Simulation summary

Calculations on Li₅Pd₆Ge in Cmmm, #65 with r2SCAN meta-GGA yield an abs. cross section per particle volume (small sphere in water, 400–700 nm) of 22 μm²/μm³ and an abs. cross section per particle volume (small sphere in water, 700–1350 nm) of 4.3 μm²/μm³.